Calculated properties

With r²SCAN+rVV10, we obtain for the Pt(111)/w-AlN(0001)/Pt(111) capacitor in short circuit (8 cation planes thick, fcc Pt strained to fit the film, abrupt single-domain model, planes counted from the interface that the polarization points away from) (remark: not checked against measurements; an electrode reconstructed) an out-of-plane polar cation-anion offset in cation plane 1 of 0.51 Å, an out-of-plane polar cation-anion offset in cation plane 2 of 0.59 Å, an out-of-plane polar cation-anion offset in cation plane 3 of 0.59 Å, an out-of-plane polar cation-anion offset in cation plane 4 of 0.59 Å, an out-of-plane polar cation-anion offset in cation plane 5 of 0.59 Å and an out-of-plane polar cation-anion offset in cation plane 6 of 0.59 Å. Calculations on a shorted capacitor of polar (Pca21) Hf0.5Zr0.5O2 (111) between Ru(0001) electrodes (6 cation planes thick, ordered alloy, hcp Ru strained to fit the film, abrupt single-domain model, polarization counted from cubic fluorite, polarized from bottom to top, with one O vacancy just under cation plane 3 from the bottom (by its place in the cubic fluorite), on a site that is fourfold in the bulk, one per 45 Å², neutral cell, planes counted from the interface that the polarization points away from) with r²SCAN+rVV10 (remark: not checked against measurements) yield an out-of-plane polar cation-anion offset in cation plane 1 of 0.15 Å, an out-of-plane polar cation-anion offset in cation plane 2 of 0.17 Å, an out-of-plane polar cation-anion offset in cation plane 3 of 0.19 Å, an out-of-plane polar cation-anion offset in cation plane 4 of 0.19 Å, an out-of-plane polar cation-anion offset in cation plane 5 of 0.19 Å and an out-of-plane polar cation-anion offset in cation plane 6 of 0.24 Å.